* wurtzite AlN [P6₃mc, no. 186], defect pair of an interstitial hydrogen atom and a nitrogen self-interstitial (Hᵢ–Nᵢ), charge +1, spin 1/2, about C1 symmetry, nucleus: N with 1 N at 1.34 Å and 2 Al at 1.85 to 1.86 Å, part of the defect and with the most spin: HSE06 principal component of A(¹⁴N) with the smallest absolute value -9.87 MHz, ¹⁴N principal hyperfine coupling constant (middle by magnitude) -10.8 MHz, ¹⁴N hyperfine A-tensor eigenvalue with the largest absolute value 92.1 MHz, core spin-polarisation contribution to the ¹⁴N Fermi contact term -33.6 MHz
* β-Si₃N₄, platinum atom occupying a silicon lattice site (Pt_{Si}), charge -3, spin 1/2, about C1 symmetry, nucleus: N with 2 Si at 1.66 to 1.67 Å and 1 Pt at 2.16 Å, 2.16 Å from the atom with the most spin: HSE06 principal component of A(¹⁴N) with the smallest absolute value 54.5 MHz, ¹⁴N principal hyperfine coupling constant (middle by magnitude) 54.9 MHz, ¹⁴N hyperfine A-tensor eigenvalue with the largest absolute value 80.6 MHz, core spin-polarisation contribution to the ¹⁴N Fermi contact term -7.78 MHz